DFT results

formula, symmetry, theory, energy of formation [eV/atom]
Ta₂VWRe₄, R3̄m, DFT (r2SCAN), -0.32
Ag₃HgPO₄, P1, HSEsol, -1.10
NaLu₃Si₂O₉, P2₁/c, DFT (r2SCAN), -3.38
Na₂TiMoO₆, R3, r²SCAN+U, -2.45
LuCu₆Ta₇O₂₂, P1̄, r²SCAN+U, -2.58
GaSiPN4, R-3, DFT (r2SCAN), -0.84
Ge₃TeSe₂, C2/m, r²SCAN+rVV10, -0.17
ZrSnO₄, Pmmm, hybrid DFT (HSE06), -2.61
Cu₁₂Al₃Si₄, I4̄3d, DFT (r2SCAN), -0.02
MgGa2SnAs4, I-42m, r²SCAN+rVV10, -0.40
Ba3AgGaTe5, Pnma, r²SCAN+rVV10, -1.34
Cs3Bi, Fm-3m, r²SCAN+rVV10, -0.54
perovskite SrGeO₃, -, DFT (r2SCAN), -2.44
Ti₃Co₂Cu₂Sb₄, P4̄m2, DFT (r2SCAN), -0.45
Rb₂ErGaF₆, Fm3̄m, r²SCAN+rVV10, -3.28
Hf₂WOs, Fm3̄m, DFT (r2SCAN), -0.23